Simulation summary

We ran PBEsol on cubic ordered PtAl0.75Ga0.25 [Im-3m] and found that its ΔEf is -0.82 eV per atom.
When HgIn2Se4 [P-42m] is calculated with RPA@r2SCAN, the ΔEf is -0.55 eV per atom.
When rhombohedral CoTiGe2Si2 [R3m] is calculated with r2SCAN+rVV10, the ΔEf is -0.26 eV per atom.
When tetragonal GaBP2 [P-4m2] is calculated with LDA, the ΔEf is -0.19 eV per atom.
When orthorhombic ordered CdS0.25Se0.75 [Pmn2_1] is calculated with PBEsol, the ΔEf is -0.59 eV per atom.
When rhombohedral Sc2Y [R-3m] is calculated with HSE06, the ΔEf is 0.06 eV per atom.
When monoclinic Cd6S4TeSe [Cm] is calculated with PBEsol+D3(BJ) (remark: doubtful: it includes the strain energy of another functional's geometry), the ΔEf is -0.54 eV per atom.
When tetragonal PtZnScMg [P4mm] is calculated with PBEsol, the ΔEf is -0.66 eV per atom.
We ran SCAN on orthorhombic Ru3W5 [Cmmm] and found that its ΔEf is 0.08 eV per atom.
When monoclinic Cu2MgSiS2Te2 [C2] is calculated with WC, the ΔEf is -0.47 eV per atom.
When orthorhombic PbHgS [Pmn2_1] is calculated with r2SCAN, the ΔEf is -0.37 eV per atom.
When trigonal WZrGeS6 [P3m1] is calculated with rVV10, the ΔEf is -0.82 eV per atom.
We ran HSE06 on monoclinic SnHgCu2Se3Te [Cm] and found that its ΔEf is -0.35 eV per atom.
We ran r2SCAN on MoSnS3Se [C2/m] and found that its ΔEf is -0.49 eV per atom.
When rhombohedral GaSb (gallium antimonide) [R-3m] is calculated with r2SCAN, the ΔEf is -0.15 eV per atom. Measurements on GaSb (F-43m) find a formation enthalpy of -41.86 kJ/mol, or -0.2169 eV/atom (298 K).
When trigonal Al3Nb3Si2C4 [P-3m1] is calculated with HSE06, the ΔEf is -0.19 eV per atom.
We ran SevenNet-0 (machine-learned potential) on cubic Cs3SO4Br [P-43m] and found that its ΔEf is -1.72 eV per atom.
When geikielite (magnesium titanate) [R-3] is calculated with SOGGA, the ΔEf is -3.00 eV per atom. In the lab, it shows a formation enthalpy of -1572.8 kJ/mol, or -3.2602 eV/atom (geikelite, 298.15 K).
We ran r2SCAN-L on tetragonal YPd2B2C (yttrium palladium borocarbide) [I4/mmm] and found that its ΔEf is -0.52 eV per atom.
We ran LDA on tetragonal Al3BP4 [P-4m2] and found that its ΔEf is -0.38 eV per atom.
We ran SCAN+rVV10 on hexagonal InZr4SiC2 [P-6m2] (remark: doubtful: it includes the strain energy of another functional's geometry) and found that its ΔEf is -0.87 eV per atom.
When monoclinic ScY3Ge4 [Cm] is calculated with LDA (remark: doubtful: it includes the strain energy of another functional's geometry), the ΔEf is -0.93 eV per atom.
We ran LDA on hexagonal Ti6BP2 [P-62m] and found that its ΔEf is -1.05 eV per atom.
We ran r2SCAN on rhombohedral ordered PbGe0.5Sn0.5 [R-3m] and found that its ΔEf is 0.17 eV per atom.
When Ni2As [Fm-3m] is calculated with HSE06, the ΔEf is -0.21 eV per atom.
When tetragonal InCuSiSe4 [I-4] is calculated with LDA (remark: doubtful: it includes the strain energy of another functional's geometry), the ΔEf is -0.39 eV per atom.
We ran PBEsol on RhNiCu2 [Fm-3m] and found that its ΔEf is 0.16 eV per atom.
When tetragonal Ru2BaP2 [I4/mmm] is calculated with TM (remark: doubtful: it includes the strain energy of another functional's geometry), the ΔEf is -0.95 eV per atom.
When PtCu [Pmma] is calculated with AM05 (remark: doubtful: it includes the strain energy of another functional's geometry), the ΔEf is -0.09 eV per atom.
We ran PET-MAD-S 1.6 (machine-learned potential) on monoclinic HgAu2SiSSe3 [Cm] and found that its ΔEf is -0.22 eV per atom.
We ran HSE06 on trigonal Zn2HgSSe2 [P3m1] and found that its ΔEf is -0.65 eV per atom.
We ran PBEsol on Cs2MgCdBr6 [Fm-3m] and found that its ΔEf is -1.57 eV per atom.